Simulation summary

Q: What does r²SCAN give for BaAgGe (Pmma)?
A: The resistivity times mean free path along worst axis is 57.0 ×10⁻¹⁶ Ω m².

Task: estimate the r²SCAN result for CFe2Mn3Si (Cmcm).
Answer: nearest neighbours (Fe–C) 2.00 Å, nearest neighbours (Mn–C) 2.08 Å, nearest neighbours (Fe–Si) 2.32 Å and nearest neighbours (Mn–Fe) 2.49 Å